{"compound": "RbLi₂BiCl₆", "space_group": "R3̄", "system": "(112̄0) surface plane, 6.6 Å thick film", "method": "HISS", "remark": "doubtful: it includes the strain energy of another functional's geometry", "surface energy per unit area [J m-2]": 0.13}
{"compound": "La₄Bi₂AsN₂", "space_group": "C2/m", "system": "(010) surface plane, 4.2 Å thick film", "method": "PET-OMat-S (machine-learned potential)", "surface energy per unit area [J m-2]": 0.60}
{"compound": "Rb2NaIrCl6", "space_group": "P-3m1", "system": "(11-20) surface, 7.0 Å film", "method": "r²SCAN", "surface energy per unit area [J m-2]": 0.17}
{"compound": "NiAuSn₃", "space_group": "P2₁/c", "system": "(100) surface plane, 13.1 Å thick film", "method": "SevenNet-0 (machine-learned potential)", "surface energy per unit area [J m-2]": 0.22}
{"compound": "BeZnTe₂", "space_group": "P3m1", "system": "(112̄0) surface plane, 8.2 Å thick film", "method": "PBEsol", "surface energy per unit area [J m-2]": 0.32}
{"compound": "MgZn₂Al₂", "space_group": "I4/mmm", "system": "(100) surface plane, 9.7 Å thick film", "method": "r²SCAN", "surface energy per unit area [J m-2]": 1.09}
{"compound": "Ga2Al3PAs4", "space_group": "R3m", "system": "(11-20) surface, 8.0 Å film", "method": "SCAN+rVV10", "remark": "doubtful: it includes the strain energy of another functional's geometry", "surface energy per unit area [J m-2]": 0.92}
{"compound": "Sc₄Pd₂NiZn", "space_group": "R3̄m", "system": "(112̄0) surface plane, 4.6 Å thick film", "method": "PBEsol", "surface energy per unit area [J m-2]": 1.30}